We ran r2SCAN+rVV10 on the (011) surface of Dy3Cu6Sn5 (Immm) and found that its vacuum work function is 4.29 eV.
When rhombohedral Y₆O (R3̄, rhombohedral) is calculated with r2SCAN, the theoretical electronic band gap is 0.00 eV.
We ran r2SCAN on Sr₂MnSi₂O₇ melilite and found that its magnetic moment is 0.00 Bohr magnetons per atom.
When orthorhombic Ba₄InSbO₈ (Cmmm, orthorhombic) is calculated with the study of doping limits (r2SCAN+rVV10, against HSE06's band edges), the EC − EF at the n-type doping limit is 0.50 eV and the p-type pinning level E_pin − E_VBM is 0.68 eV.
We ran a search for surface states (r2SCAN+rVV10) on SnGe7Te8 (R3m) (remark: may differ on a face or cut of like energy; a narrow gap among heavy atoms, without spin-orbit coupling) and found that its theoretical energy depth to which empty surface states extend into the bandgap is 0.00 eV, its theoretical intrusion of filled surface bands into the bulk gap is 0.00 eV and its theoretical total in-gap energy width of surface states is 0.00 eV.
We ran r2SCAN on a (101̄0) slab of hexagonal La₅MgIn₃ (P6₃/mcm, hexagonal) (remark: on (10−10), next to La) and found that its H₂O dissociation barrier relative to the adsorbed molecule at the r2SCAN level is 0.16 eV and its r2SCAN transition-state energy for H₂O dissociation is -0.687 eV.
When monoclinic Ag₂HgGeTe₂S₂ (C2, monoclinic) is calculated with G₀W₀@r2SCAN, the theoretical minimum direct gap minus fundamental gap from G0W0, excluding exciton binding is 0.00 eV.
We ran r2SCAN on a (100) slab of monoclinic LiTmMo₂O₈ (P2/c, monoclinic) and found that its surface energy γ is 0.31 J/m^2.